DFT results

gas-phase silylation IrCp(CO)2 + SiH4 → Ir(SiH3)(CO)2 + CpH
functional: PBE0-D3(BJ)//ωB97X-D3(BJ)
remark: not checked against measurements
enthalpy of reaction at 298 K: 140.9 kJ mol⁻¹

the gas-phase reaction SiMe3(NEt2) + H2O → SiMe3(OH) + HNEt2
functional: r2SCAN-D4//PBE0-D3(BJ)
remark: not checked against measurements
reaction enthalpy at 298 K: -54.1 kJ mol⁻¹

gas-phase reaction Ni(iPr-dad)2 → Ni(iPr-dad) + iPr-dad, iPr-dad: 1,4-diisopropyl-1,4-diazabutadiene
functional: RPBE//PBE0-D3(BJ)
remark: not checked against measurements; a ground state's spin is unsure
reaction enthalpy at 298 K: 169.9 kJ mol⁻¹

gas-phase reaction SiH3(NCO) → SiH2 + HNCO
functional: PBE0-D3(BJ)
remark: not checked against measurements
reaction enthalpy at 298 K: 316.4 kJ mol⁻¹
reaction entropy at 298 K and 1 bar: 142 J/(mol K)

gas-phase reaction HN(CH3)2 + SiH(OSiH3)3 → H2 + Si(OSiH3)3(N(CH3)2), second reactant: a molecular model of a hydride; surface modeled: silica
functional: PBE0-D3(BJ)//ωB97X-D3(BJ)
remark: not checked against measurements
enthalpy of reaction at 298 K: -64.2 kJ mol⁻¹

the gas-phase reaction SiH3(NiPr2) → SiH2 + HNiPr2
functional: PBE0-D3(BJ)
remark: not checked against measurements
reaction enthalpy at 298 K: 270.8 kJ mol⁻¹
reaction entropy at 298 K and 1 bar: 161 J/(mol K)

metathesis reaction HfCl4 + SiH2Cl2 → HfHCl3 + SiHCl3 in the gas phase
functional: PW6B95-D3(BJ)//ωB97X-D3(BJ)
remark: not checked against measurements
enthalpy of reaction at 298 K: 106.2 kJ mol⁻¹

gas-phase reaction cyclo[CH(CH(CH3)2)CH2CH2CH(CH3)CH2CH2] → cyclo[CH(CH3)CH2CH2CH(CHCH3)CH2CH2] + CH3
functional: r2SCAN-D4//PBE0-D3(BJ)
remark: not checked against measurements
reaction enthalpy at 298 K: 317.7 kJ mol⁻¹

gas-phase reaction CH3CHO → CH3 + HCO
functional: ωB97M(2)//PBE0-D3(BJ)
reaction enthalpy at 298 K: 356.5 kJ mol⁻¹

gas-phase reaction Al(C2H5)2(MeCp) → Al(C2H5)(MeCp)(CH2) + CH3
functional: ωB97M-V//PBE0-D3(BJ)
remark: not checked against measurements
reaction enthalpy at 298 K: 346.5 kJ mol⁻¹

vapor-phase exchange reaction of RhCl(CO)2 with SiH3N(CH3)2 yielding Rh(N(CH3)2)(CO)2 and SiH3Cl
functional: CCSD(T)//ωB97X-D3(BJ)
remark: not checked against measurements
enthalpy of reaction at 298 K: 12.0 kJ mol⁻¹

the gas-phase reaction Co(iPr-amd)2 + H2 → CoH(iPr-amd) + HiPr-amd, iPr-amd: N,N'-diisopropylacetamidinato
functional: ωB97M(2)//PBE0-D3(BJ)
remark: not checked against measurements
reaction enthalpy at 298 K: 146.8 kJ mol⁻¹